{"compound": "reaction SiI* + H* → HI* + Si* on Si-terminated ZrSi2(021) (axes c < a < b)", "method": "harmonic transition-state theory on rev-vdW-DF2", "remark": "this method missed its lab check on barriers; a lower path, on which other bonds change too, may exist; only an estimate, as no saddle converged", "log10 of the forward rate constant in s⁻¹ at 200 °C, per site at unit coverages": -3.4, "log10 of the forward rate constant in s⁻¹ at 300 °C, per site at unit coverages": -0.5, "log10 of the forward rate constant in s⁻¹ at 400 °C, per site at unit coverages": 1.6, "base-10 logarithm of the per-site reverse rate constant in s⁻¹ at 300 °C and unit coverages": 11.1}
{"compound": "amorphous multicomponent oxide with In, Ga and Zn cations in a mole ratio of 4:1:1", "system": "In atom (neighbours O at 2.06, 2.25, 2.26, 2.27 and 2.29 Å; H at 1.83 Å; nearest metal Zn at 3.12 Å; 1.83 Å from the defect) at interstitial H (charge -1; as H on metal; nearest metals In at 1.8 Å, In at 2.0 Å, In at 2.9 Å, In at 3.0 Å and Ga at 3.0 Å)", "method": "LAK on r2SCAN geometries", "remark": "such values missed their lab check, which had only other elements; a learned potential made the glass; usually not the lowest form at this charge", "C_Q(¹¹⁵In) [MHz]": -335, "EFG asymmetry parameter η": 0.26}
{"compound": "anatase TiO2 with 2 V for Ti and 2 N for O in 8 formula units", "system": "lowest arrangement found, stress-free, space group P21", "method": "r2SCAN+rVV10", "remark": "not checked against measurements", "shortest cell length [Å]": 3.794, "median of the lattice constants a, b and c [Å]": 3.794, "length of the longest unit-cell vector [Å]": 9.343, "V/Z [Å3]": 33.63, "largest displacement magnitude u_max from ideal positions [Å]": 0.31}
{"compound": "aqueous [NbOF4(H2O)]⁻", "system": "octahedral, singlet", "method": "ωB97M-V/SMD//B3LYP-D4 with 12 explicit outer waters", "total charge on the outer waters from IAO population analysis [e]": -0.05}
{"compound": "Pca2₁ ZrO2", "system": "biaxially strained (+2%) (011) film, monodomain state, direction 1 the long axis and direction 3 the polar axis, with P measured from fluorite", "method": "r2SCAN+rVV10", "clamped-ion piezoelectric coefficient e33 [C/m²]": 0.64, "internal-strain contribution to the piezoelectric constant e33 [C/m²]": -2.50, "C33 (clamped-ion) [GPa]": 405}
{"compound": "SiOCH model surface of methylated a-SiO2 (2.8 Si-CH3/nm², 1.4 OH/nm²)", "system": "acetic acid adsorbed, 1.45 nm² surface unit cell", "method": "transition-state theory on HSE06-D3(BJ)//r2SCAN+rVV10", "remark": "not checked against measurements; a lower, reacted state exists; one patch of a glass that a learned potential made; the slab may have a lower form", "Arrhenius activation energy of molecular desorption at 250 °C [eV]": 0.75, "log10(k_des/s⁻¹) for molecular desorption at 150 °C": 8.1, "log10(k_des/s⁻¹) for molecular desorption at 250 °C": 9.9, "log10(k_des/s⁻¹) for molecular desorption at 350 °C": 11.0, "log10(k_des/s⁻¹) for molecular desorption at 450 °C": 11.8}
{"compound": "interstitial H in amorphous In-Ga-Zn oxide (In:Ga:Zn = 1:3:2)", "system": "168-atom sample no. 8", "method": "DD-PBE0", "remark": "a learned potential made the glass; not checked against measurements", "(+1/-1) transition level below the conduction band minimum (most stable site for each charge state, hydride only for charge -1) [eV]": -0.07, "trap depth below EC of the (+1/-1) level, with the energetically preferred site taken for each charge [eV]": 0.43}
{"compound": "amorphous multicomponent oxide with In, Ga and Zn cations in a mole ratio of 1:1:2", "system": "Zn atom (bonded to 4 O at 1.84 to 2.05 Å), melt-quench model no. 6, without defects", "method": "HSE06 on r2SCAN geometries", "remark": "such values missed their lab check; a learned potential made the glass", "electric quadrupole interaction constant C_Q(⁶⁷Zn) [MHz]": 26.8}
{"compound": "zinc-blende BP", "system": "H_P, charge q = 0, with off-site relaxation of H, n_def = 1×10²⁰ cm⁻³", "method": "PBEsol (partly with r2SCAN force constants) + T-matrix and Boltzmann transport", "remark": "the same calculation in r2SCAN missed its lab check; from a small supercell, whose images affect the defect strongly", "average phonon-defect relaxation rate 1/τ at 1.5 THz, force-constant change only [ns⁻¹]": 0.29, "average phonon-defect relaxation rate 1/τ at 2 THz, force-constant change only [ns⁻¹]": 1.1, "average phonon-defect relaxation rate 1/τ at 3 THz, force-constant change only [ns⁻¹]": 52, "average phonon-defect relaxation rate 1/τ at 4 THz, force-constant change only [ns⁻¹]": 46, "average phonon-defect relaxation rate 1/τ at 6 THz, force-constant change only [ns⁻¹]": 170, "average phonon-defect relaxation rate 1/τ at 8 THz, force-constant change only [ns⁻¹]": 140}
{"compound": "dissociation step B2* → 2B* on the Si-terminated t-MoSi2(112) surface", "method": "harmonic transition-state theory on r2SCAN+rVV10//rev-vdW-DF2", "remark": "the same calculation in rev-vdW-DF2 missed its lab check on barriers; the surface itself rearranges; the barrier may be far too high, as the path may not begin at the reactant's lowest pose; only an estimate, as no saddle converged", "log₁₀ of the forward rate constant kf (s⁻¹) at 200 °C": 1.4, "log₁₀ of the forward rate constant kf (s⁻¹) at 300 °C": 3.5, "log₁₀ of the forward rate constant kf (s⁻¹) at 400 °C": 5.0}
{"compound": "aqueous-phase [VO2(C4H4O6)(H2O)]−", "system": "distorted trigonal bipyramidal, singlet, ligand bound by 1 alcohol O and 1 carboxyl O, protonated at alcohol O and carboxyl O; ligand, in any protonation state: L-tartrate", "method": "B3LYP-D4/C-PCM with no outer waters", "max. harmonic vib. freq. [cm-1]": 3809}
{"compound": "La2Ni2I", "space_group": "P-6m2", "system": "r2SCAN structure", "method": "LAK + Boltzmann transport with a constant mean free path", "remark": "not checked against measurements; without dispersion, so weakly bound layers or chains may lie too far apart", "orbital magnetoresistance with the field perpendicular to the current (three-axis average, field × mean free path = 100 T nm) [%]": 2.3, "orbital magnetoresistance with the field perpendicular to the current (three-axis average, field × mean free path = 1000 T nm) [%]": 57, "orbital Δρ∥/ρ0 averaged over three axes at Bℓ = 100 T·nm [%]": 0.52, "orbital Δρ∥/ρ0 averaged over three axes at Bℓ = 1000 T·nm [%]": 11}